Relaxed structures from a DFT study of Ga on Al's site near the interface of amorphous Al2O3 on amorphous In3GaZn2O8

They can include metastable forms and reference structures, such as a clean host or a free molecule. Learned potentials proposed many of the starting structures, and made any amorphous part.

A periodic cell (Al103Ga21In60O316Zn40), relaxed in HSE06:
540
Lattice="11 11 0 -11 11 0 0 0 26.1985" pbc="T T T"
O -3.457 9.463 0.247
O 7.534 9.461 0.248
O 0.33 10.055 0.203
O 0.293 21.041 0.225
In -2.749 3.515 0.393
In -2.752 14.517 0.382
O -5.464 7.171 0.627
O 5.531 7.178 0.615
In 2.584 3.742 0.664
In 2.578 14.744 0.662
Zn -4.034 11.235 0.818
Zn 6.922 11.22 0.804
Zn -7.358 11.316 0.81
Zn 3.596 11.333 0.77
O -1.752 5.161 1.027
O -1.762 16.159 1.029
Ga -5.257 16.295 1.044
Ga -5.259 5.286 1.054
In 3.463 7.459 1.095
O 1.311 7.704 1.135
In -1.612 9.082 1.08
O -5.01 14.189 1.131
O 5.986 14.19 1.144
In 3.465 18.453 1.104
O 1.313 18.7 1.142
In -1.621 20.083 1.082
O 3.872 5.215 1.414
In 0.106 5.999 1.418
O 3.868 16.213 1.42
In 0.095 17.002 1.415
Zn 0.063 2.402 1.616
Zn 0.051 13.4 1.612
O -1.81 2.25 1.709
O 3.269 9.666 1.746
O -1.824 13.248 1.704
O -7.727 9.649 1.767
O -7.691 13.027 1.929
O 3.298 13.025 1.92
Zn -9.667 9.709 1.951
Zn 1.332 9.708 1.951
O 1.056 3.962 2.274
O 1.047 14.957 2.273
O -1.535 7.48 2.402
O -5.139 11.136 2.416
O 5.857 11.121 2.432
O -1.539 18.48 2.404
O -2.144 10.495 2.574
O 8.857 10.489 2.588
O -10.131 11.782 2.578
O 0.864 11.782 2.574
Zn -2.526 5.715 2.727
Zn -2.533 16.715 2.728
O -4.465 5.657 2.758
In -5.632 13.134 2.775
In 5.357 13.119 2.778
O -4.473 16.66 2.754
O 3.912 7.258 3.149
O -7.087 7.244 3.162
Zn 4.135 5.17 3.422
Zn 4.126 16.163 3.426
Zn -2.121 2.697 3.542
Ga -0.675 11.074 3.506
Ga 10.33 11.074 3.506
Ga -8.646 12.524 3.483
Ga 2.347 12.526 3.478
Zn -2.123 13.7 3.537
O 0.575 6.487 3.607
In -6.751 9.414 3.605
O 0.249 9.429 3.634
In 4.261 9.433 3.58
O 0.569 17.484 3.608
O 0.253 20.428 3.638
O -1.553 4.481 4.026
O -3.836 12.951 3.956
O 7.163 12.952 3.952
O -1.56 15.482 4.026
Ga -0.793 7.72 4.111
Ga -0.795 18.721 4.112
O -4.863 8.923 4.189
O 6.136 8.924 4.198
In -3.747 10.694 4.156
In 7.26 10.691 4.159
O -6.258 14.504 4.185
O 4.736 14.497 4.184
In 0.655 4.421 4.313
Zn 2.319 7.088 4.298
O -7.48 11.324 4.299
O 3.524 11.334 4.29
In 0.649 15.418 4.312
Zn 2.31 18.081 4.302
O -0.961 1.466 4.618
In -4.565 6.894 4.583
In 6.435 6.897 4.587
O -0.965 12.468 4.614
O 2.673 5.255 4.835
O 2.665 16.249 4.838
O 1.777 2.567 4.889
O 1.772 13.564 4.889
O -2.457 7.131 4.995
O -2.458 18.131 4.999
O -8.068 8.676 5.241
O 2.939 8.687 5.23
Zn 1.183 9.476 5.389
Zn 1.178 20.477 5.394
O -2.182 10.164 5.592
O 8.819 10.162 5.601
In -4.688 13.879 5.622
In 6.313 13.877 5.619
O -4.139 4.989 5.683
O -4.139 15.991 5.685
O -0.164 8.088 5.89
O -0.163 19.085 5.893
O -4.653 11.484 5.995
Zn 4.329 11.501 6.045
O 6.349 11.487 5.995
In -2.035 4.968 6.059
Zn -6.672 11.5 6.051
In -2.037 15.97 6.06
In 3.118 3.876 6.226
In 3.115 14.87 6.226
O 0.114 4.851 6.285
O -5.83 6.935 6.266
O 5.165 6.931 6.265
O 0.11 15.848 6.287
Zn 1.164 1.584 6.53
In -1.846 12.038 6.486
In 9.156 12.037 6.489
Zn 1.163 12.581 6.53
O -6.482 13.385 6.613
O 4.519 13.385 6.613
O -2.887 2.938 6.753
In -2.12 8.397 6.83
O -2.887 13.938 6.754
In -2.119 19.396 6.835
O -9.84 10.648 6.877
O 1.161 10.647 6.873
Zn 0.373 6.568 7.067
In -7.112 8.241 7.127
In 3.889 8.247 7.119
Zn 0.372 17.565 7.069
Zn -5.142 5.464 7.311
Zn -5.142 16.466 7.314
O -0.402 2.033 7.493
O -0.403 13.027 7.495
O -1.654 6.406 7.638
O -6.681 10.272 7.601
O 4.32 10.276 7.599
O -1.654 17.406 7.641
O 2.126 2.816 7.757
O 2.125 13.813 7.758
O 1.783 7.754 7.864
O 1.781 18.751 7.869
O -3.82 8.732 7.967
O 7.178 8.732 7.967
In -4.556 10.748 8.002
In 6.445 10.749 8.001
O 4.169 4.704 8.08
O 4.167 15.705 8.078
Ga 0.931 9.46 8.227
Ga 0.931 20.459 8.229
O -2.637 11.547 8.402
O 8.364 11.549 8.404
In -6.994 13.523 8.703
In 4.007 13.524 8.703
O -0.817 9.133 8.791
O -0.818 20.132 8.793
O -4.181 4.814 8.919
O -5.043 12.705 8.93
O 5.957 12.706 8.931
In -3.221 13.767 8.852
In 7.778 13.767 8.851
O -4.181 15.813 8.921
In 0.365 2.995 9.112
In 0.365 13.995 9.112
Zn -2.368 5.585 9.249
O -6.624 8.009 9.218
O 4.374 8.012 9.214
Zn -2.368 16.585 9.252
O -1.568 3.83 9.714
O -1.568 14.83 9.716
Zn 2.258 7.506 9.816
O -9.167 9.632 9.838
O 1.832 9.634 9.836
Zn 2.253 18.505 9.821
In -4.447 8.133 9.862
In 6.551 8.133 9.861
In -7.033 10.08 9.853
In 3.968 10.082 9.85
In 4.799 5.21 10.044
O -7.708 12.037 9.972
O 3.292 12.038 9.972
In 4.797 16.213 10.042
O -4.923 10.158 10.172
O 6.077 10.159 10.171
In -1.731 11.087 10.192
In 9.267 11.088 10.196
O -0.11 1.292 10.334
Ga -0.867 8.055 10.342
O -0.11 12.292 10.335
Ga -0.868 19.056 10.345
O 1.79 3.769 10.394
O -2.511 7.19 10.407
O 1.787 14.771 10.396
O -2.513 18.191 10.408
O 0.507 6.914 10.634
O 0.503 17.914 10.64
Zn -9.455 11.434 10.662
Zn 1.545 11.434 10.662
O -6.408 14.26 10.712
O 4.591 14.262 10.71
Zn -5.052 12.645 10.928
Zn 5.946 12.648 10.929
O -3.033 12.677 10.889
O 7.965 12.678 10.89
O 3.189 6.319 11.049
O -5.015 6.511 11.133
O 5.986 6.51 11.133
O 3.187 17.319 11.052
O -1.177 9.515 11.522
O -1.177 20.516 11.524
Ga -8.038 13.824 11.572
Ga 2.961 13.826 11.572
In 1.392 5.337 11.848
In -1.801 2.978 11.883
In -1.799 13.976 11.886
In 1.39 16.336 11.852
O -7.286 9.533 12.016
O 3.715 9.533 12.014
Zn -3.162 6.418 12.157
Zn -3.161 17.418 12.158
In -6.538 7.48 12.292
In 4.464 7.481 12.29
O -8.901 12.353 12.304
O 2.1 12.354 12.304
O -0.172 4.002 12.433
O -0.172 15 12.441
O -3.061 4.553 12.622
O -3.056 15.555 12.626
O -4.795 8.541 12.733
O 6.206 8.543 12.731
O -5.651 12.219 12.694
O 5.347 12.221 12.694
O 2.888 4.148 12.847
Zn -5.492 10.331 12.804
Zn 5.508 10.333 12.8
O 2.886 15.147 12.849
O -0.978 1.419 13.308
Ga -1.096 8.976 13.307
O -0.975 12.417 13.309
Ga -1.094 19.976 13.309
O -2.324 7.594 13.511
O -2.322 18.595 13.512
Ga 0.841 1.459 13.6
Ga 0.845 12.46 13.601
O 0.608 8.399 13.746
In 2.454 9.449 13.659
In -8.545 9.452 13.663
O 0.61 19.401 13.748
O 0.859 5.691 13.998
O 3.396 7.529 14.009
O 0.86 16.69 14.002
O 3.396 18.532 14.012
Al -0.056 4.23 14.157
Ga -5.096 13.037 14.213
Ga 5.9 13.039 14.214
Al -0.052 15.228 14.166
Al -3.49 4.217 14.298
O -5.327 14.881 14.258
O 5.672 14.883 14.256
Al -3.489 15.216 14.301
Zn 3.842 4.476 14.384
Zn 3.841 15.476 14.386
O -3.291 13.418 14.462
O 7.705 13.419 14.465
In -3.89 8.516 14.604
In 7.111 8.519 14.602
O -9.646 10.974 14.566
O 1.354 10.971 14.562
O 0.936 2.9 14.737
O -4.652 10.465 14.689
O 6.353 10.469 14.686
O 0.939 13.898 14.744
O -1.585 9.945 14.828
O 9.418 9.947 14.829
O -1.562 4.497 15.047
Al 0.731 7.1 14.952
Al 0.733 18.102 14.953
O -1.557 15.493 15.061
In -1.852 12.091 15.213
In 9.142 12.091 15.213
O -3.73 5.699 15.371
O -3.726 16.7 15.371
O -7.95 9.385 15.731
O 3.051 9.383 15.726
O 4.044 5.777 15.915
O -0.811 7.264 15.865
Al -7.374 7.636 15.859
Al 3.626 7.636 15.855
O -5.747 12.579 15.937
O 5.249 12.579 15.938
O 4.041 16.775 15.917
O -0.808 18.268 15.865
Al -2.038 5.971 15.96
O -5.39 7.684 15.956
O 5.613 7.687 15.953
Al -2.036 16.977 15.962
O 1.909 6.879 16.212
O 1.909 17.882 16.216
O 3.011 3.537 16.281
Al -1.245 8.973 16.308
Al -9.183 10.54 16.271
Al 1.817 10.537 16.265
Al -4.849 11.072 16.306
Al 6.15 11.073 16.304
O 3.01 14.536 16.29
Al -1.243 19.976 16.308
Al -5.242 5.862 16.406
Al 5.761 5.866 16.405
Al 1.217 2.655 16.496
Al 1.222 13.654 16.506
O -2.934 8.488 16.626
O 8.068 8.488 16.623
O -0.619 2.079 16.68
Al 2.375 5.2 16.703
O -0.615 13.079 16.686
Al 2.372 16.201 16.706
O -3.166 11.42 16.79
O 7.83 11.419 16.796
O 0.28 9.734 16.933
O -8.955 12.16 16.887
O 2.049 12.154 16.884
O 0.279 20.738 16.939
O 0.648 4.323 17.045
Al -6.456 13.884 16.953
Al 4.54 13.878 16.961
O 0.647 15.328 17.04
O -5.266 15.197 17.231
O 5.731 15.191 17.233
Al -1.228 3.591 17.397
O -5.511 9.857 17.401
O 5.49 9.858 17.399
Al -1.222 14.602 17.386
O -2.114 5.175 17.543
Al -4.475 8.285 17.495
Al 6.528 8.289 17.494
O -2.109 16.186 17.547
O -2.958 13.912 17.827
O 8.038 13.905 17.837
O -7.166 7.767 17.868
O 3.836 7.766 17.864
O -4.388 6.421 17.971
O -4.385 17.427 17.969
Al -3.74 4.476 18.119
Al -3.736 15.482 18.116
O -8.421 10.284 18.22
O 2.58 10.278 18.219
Al -6.93 9.421 18.341
Al 4.073 9.42 18.34
Al 7.912 12.249 18.349
Al -3.084 12.256 18.339
O -6.799 13.06 18.45
O 2.533 5.322 18.455
O 4.199 13.049 18.457
O 2.533 16.323 18.457
Al 0.823 9.643 18.67
Al -8.457 12.162 18.712
Al 2.537 12.154 18.712
Al 0.822 20.648 18.678
O 1.423 2.593 18.825
O 1.423 13.595 18.809
Al 2.688 6.984 18.949
Al 2.688 17.983 18.955
Al 1.085 4.394 19.078
O -4.536 11.642 19.15
Al 1.089 15.394 19.085
O -0.804 3.516 19.187
O 1.311 8.024 19.162
O -4.207 8.564 19.25
O 6.802 8.571 19.247
O 6.46 11.639 19.166
O -0.8 14.522 19.181
O 1.316 19.033 19.174
O -0.86 9.12 19.269
O -0.86 20.121 19.278
O 0.019 5.783 19.44
O -1.678 11.917 19.363
O 9.323 11.912 19.368
Al -0.117 1.874 19.55
Al -0.119 12.879 19.538
O 0.03 16.786 19.453
O -10.229 11.223 19.583
O 0.77 11.227 19.563
Al -3.808 6.835 19.698
Al -3.801 17.843 19.694
O -3.52 4.779 19.874
Al -1.583 5.071 19.95
Al -0.355 7.467 19.907
O -3.516 15.784 19.87
Al -1.579 16.074 19.947
Al -0.35 18.471 19.915
O -2.096 6.84 20.033
Al -5.926 12.589 19.957
Al 5.064 12.582 19.969
O -2.09 17.843 20.033
O -6.493 9.403 20.137
O 4.509 9.402 20.134
Al -4.64 10.034 20.277
Al 6.358 10.033 20.284
Al -1.527 10.386 20.255
Al 9.47 10.385 20.266
O -7.647 11.923 20.39
O 3.336 11.919 20.4
O 3.41 6.818 20.546
O 3.413 17.809 20.55
O 1.806 4.359 20.902
O -5.088 6.432 20.884
O 5.915 6.439 20.873
O 1.817 15.342 20.907
O -3.042 10.234 21.047
O -5.106 13.889 20.96
O 5.89 13.878 20.971
O 7.953 10.244 21.06
O 0.425 1.927 21.29
Al -6.2 7.808 21.296
Al 4.802 7.812 21.287
O 0.429 12.927 21.276
Al -4.882 15.687 21.32
Al 6.113 15.677 21.331
O -5.428 11.422 21.369
O 5.551 11.412 21.383
Al -7.216 10.536 21.465
Al 3.775 10.524 21.474
Al -10.075 11.215 21.491
Al 0.934 11.213 21.466
O -1.185 4.66 21.627
Al 2.92 5.536 21.642
O 0.132 7.455 21.619
O -8.928 9.873 21.587
O 2.063 9.852 21.551
O -1.184 15.662 21.625
Al 2.918 16.53 21.649
O 0.132 18.463 21.628
O -0.61 10.43 21.737
O 10.385 10.424 21.751
O -4.866 8.841 21.961
O 6.135 8.839 21.958
Al 1.343 3.14 22.083
Al 1.35 14.125 22.091
O 4.346 4.625 22.207
O 4.334 15.607 22.221
Al -4.515 12.739 22.289
Al 6.483 12.724 22.302
Al 1.677 8.178 22.388
Al 1.677 19.178 22.405
Al 0.083 5.781 22.517
Al 0.08 16.779 22.517
O -7.407 8.261 22.593
O 3.598 8.284 22.584
Al -3.463 9.603 22.634
Al 7.527 9.608 22.645
O -2.854 13.319 22.69
O 8.142 13.316 22.697
O -3.843 4.875 22.84
O 1.857 6.328 22.805
O -3.843 15.88 22.832
O 1.85 17.321 22.808
Al -2.196 4.128 22.986
O 2.734 13.44 23.017
O -8.245 13.484 22.97
Al -2.195 15.131 22.984
O 0.602 4.07 23.336
O -6.974 10.904 23.266
O 3.957 10.94 23.284
O 0.603 15.064 23.334
Al -0.584 10.001 23.426
O 0.994 11.434 23.43
Al -0.594 21.003 23.444
O -2.057 8.907 23.454
O -10.061 11.443 23.468
Al -6.868 14.444 23.512
Al 4.117 14.423 23.523
O -2.065 19.909 23.464
O -3.968 11.099 23.566
O 7.003 11.106 23.563
O -1.228 5.905 23.748
O -5.432 13.419 23.683
O 5.558 13.406 23.691
O -1.233 16.902 23.746
O 0.713 8.819 23.857
Ga -8.335 11.885 23.926
Al 2.625 11.876 23.878
O 0.707 19.818 23.871
O -6.033 6.436 24.114
O 4.963 6.442 24.106
Al -4.484 5.767 24.249
Al -6.896 7.904 24.223
Al 4.101 7.911 24.213
Al -2.495 12.492 24.242
Al -4.487 16.773 24.239
Al -5.576 10.791 24.346
Al 5.384 10.812 24.335
Al 8.503 12.506 24.256
Al -1.798 7.393 24.407
Al -1.8 18.39 24.409
O -1.678 3.37 24.606
O -1.195 11.32 24.555
O 9.773 11.31 24.584
O -1.68 14.371 24.603
O -3.486 7.123 24.845
O -5.647 9.094 24.82
O 5.344 9.108 24.806
O -3.492 18.128 24.837
Al 0.059 3.821 24.969
Al 0.057 14.82 24.967
O 2.778 8.05 25.348
Al 0.508 11.587 25.348
O -7.019 14.375 25.297
O 3.986 14.388 25.307
Al 0.48 0.578 25.37
O 2.778 19.046 25.356
O 2.327 11.604 25.549
O -4.421 4.624 25.597
Al 0.978 8.406 25.619
O -8.706 11.546 25.645
O -3.561 12.784 25.644
Al -5.338 13.572 25.587
Al 5.663 13.581 25.596
O -4.423 15.632 25.588
Al 0.973 19.397 25.63
O 7.432 12.793 25.651
O -0.781 7.779 25.784
Al -4.492 8.209 25.831
Al 6.5 8.218 25.816
O -5.838 11.758 25.811
O 5.166 11.759 25.824
O -0.784 18.761 25.791
O 0.429 2.301 25.852
O 0.424 13.301 25.852
O 1.01 4.91 25.981
O 1.003 15.911 25.98
